First-principles data

Within r²SCAN, MgCoRuGe (space group F-43m) is found to have a Co 3d electron count per atom (filled states) of 8.0, a centre of gravity of the occupied Co 3d states with respect to the Fermi energy of -1.60 eV, a Ru 4d electron count per atom (filled states) of 7.8, a centre of gravity of the occupied Ru 4d states with respect to the Fermi energy of -2.21 eV, a Ge 4s electron count per atom (filled states) of 1.4 and a centre of gravity of the occupied Ge 4s states with respect to the Fermi energy of -9.74 eV.
Within r²SCAN+rVV10, Pa2O2Se2S (space group R-3m, #166) is found to have a Pa 6d electron count per atom (filled states) of 2.0, a Pa 6d-band center vs. VBM (occupied states) of -4.08 eV, a Pa 5f electron count per atom (filled states) of 1.6, a Pa 5f-band center vs. VBM (occupied states) of -2.38 eV, an O 2p electron count per atom (filled states) of 4.5 and an O 2p-band center vs. VBM (occupied states) of -4.77 eV.
ordered Cu3Ge0.75Si0.25 (space group P4/mmm, #123) was studied in r²SCAN, where its Si 3p electron count per atom (filled states) equals 3.4 and its centre of gravity of the occupied Si 3p states with respect to the Fermi energy equals -4.48 eV.
Within r²SCAN+rVV10, Hg2ZnBr6 (space group C2/c, #15) is found to have a Hg 5d electron count per atom (filled states) of 10, a Hg 5d-band center vs. VBM (occupied states) of -5.63 eV, a Zn 3d electron count per atom (filled states) of 10, a Zn 3d-band center vs. VBM (occupied states) of -5.72 eV, a Br 4p electron count per atom (filled states) of 5.5 and a Br 4p-band center vs. VBM (occupied states) of -1.62 eV.
InGaAl2Cl8 (space group P-3m1) was studied in r²SCAN+rVV10, where its Al 3p electron count per atom (filled states) equals 1.4, its Cl 3p electron count per atom (filled states) equals 5.5 and its Cl 3p-band center vs. VBM (occupied states) equals -2.32 eV.
Within r²SCAN+rVV10, CsEuBi (space group P4/nmm, #129) is found to have a Cs 5p electron count per atom (filled states) of 5.9, a Cs 5p-band center vs. VBM (occupied states) of -10.34 eV, a Eu 5d electron count per atom (filled states) of 1.3, a Eu 4f electron count per atom (filled states) of 7.0, a Eu 4f-band center vs. VBM (occupied states) of -0.09 eV and a Bi 6s electron count per atom (filled states) of 1.6.
Within r²SCAN, NiCu2Au4 (space group I4/mmm, #139) is found to have a Ni 3d electron count per atom (filled states) of 9.0, a centre of gravity of the occupied Ni 3d states with respect to the Fermi energy of -1.06 eV, a Cu 3d electron count per atom (filled states) of 9.8, a centre of gravity of the occupied Cu 3d states with respect to the Fermi energy of -2.47 eV, an Au 5d electron count per atom (filled states) of 9.7 and a centre of gravity of the occupied Au 5d states with respect to the Fermi energy of -4.59 eV.
Ti4GaC2Bi (space group P-6m2, #187) was studied in r²SCAN, where its Ti 3d electron count per atom (filled states) equals 2.8, its centre of gravity of the occupied Ti 3d states with respect to the Fermi energy equals -2.52 eV, its Ga 4s electron count per atom (filled states) equals 1.3, its centre of gravity of the occupied Ga 4s states with respect to the Fermi energy equals -5.88 eV, its Ga 4p electron count per atom (filled states) equals 2.3 and its centre of gravity of the occupied Ga 4p states with respect to the Fermi energy equals -2.36 eV.
Within r²SCAN, Y2NbRh5Zn2 (space group P4/mbm, #127) is found to have a Zn 3d electron count per atom (filled states) of 9.9 and a centre of gravity of the occupied Zn 3d states with respect to the Fermi energy of -7.35 eV.
Cs3Na2AgF9 (space group P-3m1) was studied in r²SCAN, where its Cs 5p electron count per atom (filled states) equals 5.9, its centre of gravity of the occupied Cs 5p states with respect to the Fermi energy equals -4.93 eV, its Ag 4d electron count per atom (filled states) equals 8.7, its centre of gravity of the occupied Ag 4d states with respect to the Fermi energy equals -4.92 eV, its F 2p electron count per atom (filled states) equals 5.7 and its centre of gravity of the occupied F 2p states with respect to the Fermi energy equals -1.92 eV.
K2Th(BO3)2 (space group R-3m, #166) was studied in r²SCAN, where its B 2p electron count per atom (filled states) equals 1.0, its B 2p-band center vs. VBM (occupied states) equals -4.17 eV, its O 2p electron count per atom (filled states) equals 4.9 and its O 2p-band center vs. VBM (occupied states) equals -2.55 eV.
Y3MnIn3Ge2 (space group P-62m, #189) was studied in r²SCAN, where its Y 4d electron count per atom (filled states) equals 2.1, its centre of gravity of the occupied Y 4d states with respect to the Fermi energy equals -2.44 eV, its Mn 3d electron count per atom (filled states) equals 5.6, its centre of gravity of the occupied Mn 3d states with respect to the Fermi energy equals -2.99 eV, its In 5s electron count per atom (filled states) equals 1.1 and its centre of gravity of the occupied In 5s states with respect to the Fermi energy equals -6.25 eV.
Within r²SCAN, La2Mg4RuIr (space group Amm2, #38) is found to have a La 5d electron count per atom (filled states) of 2.6, a centre of gravity of the occupied La 5d states with respect to the Fermi energy of -2.08 eV, a La 4f electron count per atom (filled states) of 0.2, a centre of gravity of the occupied La 4f states with respect to the Fermi energy of -1.57 eV, a Ru 4d electron count per atom (filled states) of 7.8 and a centre of gravity of the occupied Ru 4d states with respect to the Fermi energy of -1.87 eV.
NaMnCrF6 (space group P321, #150) was studied in r²SCAN+U, where its Mn 3d electron count per atom (filled states) equals 5.1, its Mn 3d-band center vs. VBM (occupied states) equals -1.63 eV, its Cr 3d electron count per atom (filled states) equals 3.9, its Cr 3d-band center vs. VBM (occupied states) equals -2.55 eV, its F 2p electron count per atom (filled states) equals 5.7 and its F 2p-band center vs. VBM (occupied states) equals -4.23 eV.
Within r²SCAN, Ra2LaPaO6 (space group C2/m) is found to have a La 5d electron count per atom (filled states) of 1.3, a La 5d-band center vs. VBM (occupied states) of -2.20 eV, a La 4f electron count per atom (filled states) of 0.3, a La 4f-band center vs. VBM (occupied states) of -1.21 eV, a Pa 6d electron count per atom (filled states) of 1.8 and a Pa 6d-band center vs. VBM (occupied states) of -2.58 eV.
K2SrSn4 (space group C2/c, #15) was studied in r²SCAN, where its K 3p electron count per atom (filled states) equals 6.0, its centre of gravity of the occupied K 3p states with respect to the Fermi energy equals -15.58 eV, its Sn 5s electron count per atom (filled states) equals 1.6, its centre of gravity of the occupied Sn 5s states with respect to the Fermi energy equals -7.05 eV, its Sn 5p electron count per atom (filled states) equals 3.0 and its centre of gravity of the occupied Sn 5p states with respect to the Fermi energy equals -2.20 eV.